DFT results

[HSE06 on r²SCAN geometries] amorphous InGaZnO4 of low density (5.24 g/cm³), O atom (bonded to 1 In, 1 Ga and 1 Zn; 3.37 Å from the defect) at an O vacancy (charge 0; the missing O was bonded to 1 In and 3 Zn; nearest metals Zn at 1.8 Å, In at 1.9 Å, Zn at 2.3 Å and Zn at 2.7 Å) (remark: such values missed their lab check; a learned potential made the glass): quadrupole coupling C_Q of ¹⁷O = 5.59 MHz